First-principles data

crystal & space group & method & remark & energy relative to the P63/m phase [meV/atom] \\
\hline
willemite-II Si3N4 & I-43d & BLYP & doubtful: it includes the strain energy of another functional's geometry & 119.8 \\